Compound, Space group, Case, Theory, Result, measured
ilmenite potassium metaantimonate, -, -, r2SCAN, ρ 4.51 g/cc; energy above the lowest-energy combination of other phases 6 meV atom⁻¹; cohesive energy Ec 4.16 eV atom⁻¹, -
Zr5TaC6, P-3m1, -, r2SCAN, ρ 7.73 g/cc; energy above the lowest-energy combination of other phases 16 meV atom⁻¹; cohesive energy Ec 7.80 eV atom⁻¹; density of states at the Fermi level 0.20 per eV per atom, -
Os₂Si₂TeSe, P2₁, -, PBEsol, ρ 10.23 g/cc; energy above the lowest-energy combination of other phases 146 meV atom⁻¹, -
LaV₂N₄, Cmcm, -, r2SCAN, ρ 6.47 g/cc; energy above the lowest-energy combination of other phases 222 meV atom⁻¹; cohesive energy Ec 5.72 eV atom⁻¹; density of states at the Fermi level 0.34 per eV per atom, -
HfSnS₃, P2₁/m, -, r2SCAN+rVV10, ρ 5.32 g/cc; energy above the lowest-energy combination of other phases 41 meV atom⁻¹; cohesive energy Ec 5.14 eV atom⁻¹, "HfSnS3 (orthorhombic, Pnma): density 5.578 g/cm³ (calculated from X-ray cell)"
Y2TeO6, P212121, -, r2SCAN, ρ 5.61 g/cc; energy above the lowest-energy combination of other phases -120 meV atom⁻¹; cohesive energy Ec 5.85 eV atom⁻¹, -
CoNi₃P₈, R3̄, -, r2SCAN, ρ 5.01 g/cc; energy above the lowest-energy combination of other phases 51 meV atom⁻¹; cohesive energy Ec 4.22 eV atom⁻¹; density of states at the Fermi level 0.29 per eV per atom, -
CrMoO₄, I4₁md, -, r2SCAN+U, ρ 5.53 g/cc; energy above the lowest-energy combination of other phases -12 meV atom⁻¹, -
CeNiGa, P-62m, -, r2SCAN, ρ 8.29 g/cc; energy above the lowest-energy combination of other phases -48 meV atom⁻¹; cohesive energy Ec 4.42 eV atom⁻¹; density of states at the Fermi level 0.64 per eV per atom, -
NdCuGe, P6₃/mmc, -, r2SCAN, ρ 7.44 g/cc; energy above the lowest-energy combination of other phases 19 meV atom⁻¹; density of states at the Fermi level 0.52 per eV per atom, -
rhombohedral aluminum carbide, R3̄m, -, r2SCAN, ρ 2.99 g/cc; energy above the lowest-energy combination of other phases -224 meV atom⁻¹; cohesive energy Ec 5.54 eV atom⁻¹, density 2.95 g/cm³ (D71)
NaLuP₂S₆, R3, spin-paired calculation, r2SCAN+rVV10, ρ 3.30 g/cc; cohesive energy Ec 4.15 eV atom⁻¹, -
Rb₂Sr₂Nb₃O₁₀, I4/mmm, -, r2SCAN+rVV10, ρ 5.34 g/cc; energy above the lowest-energy combination of other phases -22 meV atom⁻¹; cohesive energy Ec 6.21 eV atom⁻¹; density of states at the Fermi level 0.09 per eV per atom, -
Ti₂BN, Pmmm, -, revTPSS, ρ 5.01 g/cc; density of states at the Fermi level 0.39 per eV per atom, -
Ti₅Fe₂Ru₈Sn₂Si₃, C2/m, -, r2SCAN+rVV10, ρ 9.04 g/cc; energy above the lowest-energy combination of other phases 50 meV atom⁻¹; cohesive energy Ec 6.19 eV atom⁻¹, -
Ca₅GdF₁₂, R32, -, r2SCAN, ρ 4.02 g/cc; energy above the lowest-energy combination of other phases 185 meV atom⁻¹; density of states at the Fermi level 0.45 per eV per atom, -
RuTeS, Pbca, -, r2SCAN, ρ 7.65 g/cc; energy above the lowest-energy combination of other phases 64 meV atom⁻¹; cohesive energy Ec 4.33 eV atom⁻¹, -
Y3Cu5, Pnma, -, r2SCAN, ρ 6.48 g/cc; energy above the lowest-energy combination of other phases 17 meV atom⁻¹; cohesive energy Ec 4.21 eV atom⁻¹; density of states at the Fermi level 0.62 per eV per atom, -
Ru₅Os₃PdPt, R3̄m, -, HSE06+D3, ρ 17.16 g/cc; energy above the lowest-energy combination of other phases 10 meV atom⁻¹, -
Be₂GaSi₂N₅, P2₁, -, r2SCAN, ρ 3.98 g/cc; energy above the lowest-energy combination of other phases 34 meV atom⁻¹; cohesive energy Ec 5.59 eV atom⁻¹, -
W₇Zn, Cmme, -, r2SCAN, ρ 17.86 g/cc; energy above the lowest-energy combination of other phases 42 meV atom⁻¹; cohesive energy Ec 7.11 eV atom⁻¹; density of states at the Fermi level 0.36 per eV per atom, -
Cd3(BO3)N, R3m, -, r2SCAN, ρ 6.78 g/cc; energy above the lowest-energy combination of other phases 152 meV atom⁻¹; cohesive energy Ec 4.01 eV atom⁻¹, -
CuZn2Ta2N5, Cmc21, -, r2SCAN, ρ 8.29 g/cc; energy above the lowest-energy combination of other phases 88 meV atom⁻¹; cohesive energy Ec 5.34 eV atom⁻¹, -
KTi3Sn2Sb3, P6/mmm, -, r2SCAN+rVV10, ρ 5.66 g/cc; energy above the lowest-energy combination of other phases 81 meV atom⁻¹; cohesive energy Ec 3.85 eV atom⁻¹; density of states at the Fermi level 0.58 per eV per atom, -
Sn8W8O33, P1, -, r2SCAN+U, ρ 7.36 g/cc; energy above the lowest-energy combination of other phases 43 meV atom⁻¹, -
Li₁₆Ni₄SiO₄(PO₄)₇, P1, -, r2SCAN+U, ρ 2.85 g/cc; energy above the lowest-energy combination of other phases 61 meV atom⁻¹, -
HfNiGe, F4̄3m, -, r2SCAN+rVV10, ρ 10.59 g/cc; energy above the lowest-energy combination of other phases -94 meV atom⁻¹; cohesive energy Ec 6.06 eV atom⁻¹, -
Rb₂CdO₂, P2₁/c, -, r2SCAN, ρ 4.94 g/cc; energy above the lowest-energy combination of other phases 38 meV atom⁻¹; cohesive energy Ec 2.86 eV atom⁻¹, -
Ti₂IrGa₂, I4/mmm, -, r2SCAN, ρ 9.16 g/cc; energy above the lowest-energy combination of other phases 227 meV atom⁻¹; cohesive energy Ec 4.94 eV atom⁻¹; density of states at the Fermi level 0.69 per eV per atom, -
Hf₆Ge₇Se₇, I4/mmm, -, r2SCAN+rVV10, ρ 9.24 g/cc; energy above the lowest-energy combination of other phases 84 meV atom⁻¹; cohesive energy Ec 5.33 eV atom⁻¹; density of states at the Fermi level 0.16 per eV per atom, -
CsTh₆Al₇Sn₂Si₉, P6̄m2, -, r2SCAN, ρ 6.31 g/cc; energy above the lowest-energy combination of other phases 41 meV atom⁻¹; cohesive energy Ec 4.84 eV atom⁻¹; density of states at the Fermi level 0.55 per eV per atom, -
W₃₁N₄₈, C2, -, r2SCAN, ρ 12.20 g/cc; energy above the lowest-energy combination of other phases 101 meV atom⁻¹; cohesive energy Ec 6.49 eV atom⁻¹; density of states at the Fermi level 0.17 per eV per atom, -